{"formula": "freestanding ZrO2 membrane with (011) faces and 8 cation layers, derived from the polar oIII polymorph (Pca2_1)", "case": "ε_biaxial = +1.5%, 1 OH⁻(ads) on P+ and 1 H⁺(ads) on P− per cell of area 39 Å², polar axis ∥ [001]", "xc": "r2SCAN+rVV10", "remark": "not checked against measurements; sensitive to the arrangement of H; the k-mesh can miss a band edge", "ionisation energy (polarization's positive face) [eV]": 6.96, "ionisation energy (polarization's negative face) [eV]": 5.57, "electron affinity (polarization's positive face) [eV]": 3.29, "electron affinity (polarization's negative face) [eV]": 1.91, "calculated band gap (counting any surface states) [eV]": 3.66}
{"formula": "amorphous InGaZnO4 (cooled at 270 K/ps)", "case": "O atom (bonded to 2 In and 2 Ga at 1.90 to 2.30 Å), defect-free, quenched sample 7", "xc": "LAK on r2SCAN geometries", "remark": "such values missed their lab check; a learned potential made the glass", "quadrupole coupling C_Q of ¹⁷O [MHz]": 1.20}
{"formula": "the reaction CHCHCHCHC* → CHCHCHC* + CH* on N/Ti-terminated TiN(100)", "xc": "rev-vdW-DF2", "C-C distance in the transition state (breaking bond) [Å]": 2.19, "magnitude of the transition state's imaginary frequency (rigid slab) [cm-1]": 105, "net Bader charge on the adsorbate in the transition state [e]": -0.64, "zero-point correction to the forward barrier [eV]": -0.06}
{"formula": "Si3N4 (amorphous, 4.3 NH2 + 4.3 NH per nm²)", "case": "I atom (in a molecule with no bond to the surface; accepting an H bond from N) of intact adsorbed SiH2I2, adsorption density 0.86 nm⁻²", "xc": "r2SCAN on r2SCAN+rVV10 geometries", "remark": "one small patch, and a learned potential made the glass; the surface is metastable, as it has a lower form; partly dissociated, with a bond stretched by over 18%", "Bader charge of I (ground state) [e]": -0.67, "Bader charge of I (with the core hole, counting its charge) [e]": 0.06, "adsorbate's gain of Bader electrons with the core hole (which overstates the charge transfer)": 0.15}
{"formula": "the aqueous cleavage of the Ge-H bond of GeH(GeH3)(OH)-H (a cluster model of germanium) by HF2⁻", "case": "3 further explicit waters, etchant at 1 mol/L, an alternative to the lowest path found, associative path", "xc": "PBE0-D3(BJ)/SMD//B3LYP-D4", "remark": "this method missed its lab check; rough, as a constrained structure stands in for a saddle; ωB97M-V's barriers for Ge and SiGe are far above those from measured etch rates", "Gibbs energy barrier at 25 °C (largest rise from the reactants or any minimum reached first) [kJ/mol]": 117.3}
{"formula": "gaseous Pd(allyl)H", "case": "name: (allyl)hydridopalladium", "xc": "ωB97M-V//ωB97X-D3(BJ)", "change in the cation's energy on relaxing from the neutral's geometry (the cation is rearranged) [eV]": -1.79, "change in the anion's energy on relaxing from the neutral's geometry [eV]": -0.32}
{"formula": "gas-phase reaction Zr(allyl)(NMe2)3 → Zr(NMe2)3 + allyl", "xc": "CCSD(T)//PBE0-D3(BJ)", "remark": "not checked against measurements; the program warned about an electronic state", "bond dissociation enthalpy at 298 K [kJ/mol]": 272.8}
{"formula": "tetragonal (P42/nmc) ZrO2 with Ga on 6.25% of the cation sites, Sc on 6.25% of the cation sites and compensating vacancies on 3.12% of the O sites", "case": "stress-free, one quasi-random Zr28Ga2Sc2O62 cell", "xc": "r2SCAN+rVV10", "remark": "this method missed its lab check; the polar phase is strongly distorted", "energy relative to the polar Pca21 phase [meV per formula unit]": -33.5}
{"formula": "gaseous Al(N(CH3)2)2F", "case": "10 Pa partial pressure, N2 buffer gas at 100 Pa", "xc": "unimolecular rate theory on ωB97M-V//PBE0-D3(BJ)", "remark": "this method missed its lab check on main-group rates", "log10 of the total one-step unimolecular decomposition rate in s⁻¹ (100 °C)": -11.1, "log10 of the total one-step unimolecular decomposition rate in s⁻¹ (200 °C)": -5.9, "log10 of the total one-step unimolecular decomposition rate in s⁻¹ (300 °C)": -2.5, "log10 of the total one-step unimolecular decomposition rate in s⁻¹ (400 °C)": -0.1, "temperature at which the total one-step unimolecular decomposition rate reaches 0.01 s⁻¹ [°C]": 320}
{"formula": "extra In atom in OSG (SiCOH) with a CH3:Si ratio of 1:3", "case": "net charge +1, mean of the cells", "xc": "HSE06 on r2SCAN geometries", "remark": "not checked against measurements; the glass is a bond-switching model", "barrier to migrate 10 Å from its lowest site [eV]": 0.57}
{"formula": "the reaction HCOOH* → COOH* + H* on Ni(111)", "xc": "r2SCAN+rVV10//rev-vdW-DF2", "remark": "the same calculation in rev-vdW-DF2 missed its lab check", "activation barrier from the adsorbed reactant [eV]": 0.44, "energy of the transition state relative to the gas-phase reactant [eV]": -0.40}
{"formula": "o-HfO2", "sg": "Pca2_1", "case": "(V_O + V_O) complex, charge -1, spin 1/2, on the O site with 4 Hf at a mean 2.18 Å and the O site with 4 Hf at a mean 2.18 Å, about C1 symmetry, nucleus: Hf with 6 O at 2.04 to 2.23 Å, 3.84 Å from the atom with the most spin", "xc": "DD-PBE0 on HSE06 geometries", "remark": "this charge is never the stable one; the electron may be partly the host's own", "net spin on the atom (in its Voronoi cell) [electrons]": 0.118}